Formula & System & Functional & Remark & Result \\
\hline
one additional Li atom in an amorphous borosilicate network with four B atoms per 15 Si atoms & q = 0, ensemble mean over amorphous models, lowest-energy site in each & r2SCAN & this method missed its lab check; the glass is a bond-switching model; charge or spin leaves the guest in some cells & d$_{NN}$ of Li 1.90 Å \\
gaseous BiPh & name: phenylbismuth & ωB97M-V//ωB97X-D3(BJ) & - & lowest-energy spin multiplicity 3 \\